First-principles data

Within DFT (r2SCAN), a neutral vacant magnesium site (Va_Mg) (site 1 of 2) in Mg4 O5 Zn1 (space group R-3m) (pure-element reservoirs, 40-atom supercell) is found to have an E_f of 8.4 eV. A neutral calcium-on-zinc antisite defect (Ca_Zn) in Ca1 I1 P1 Zn1 (space group R3m) (pure-element reservoirs, 28-atom supercell) was studied in DFT (PBE), where its E_f equals -2.3 eV.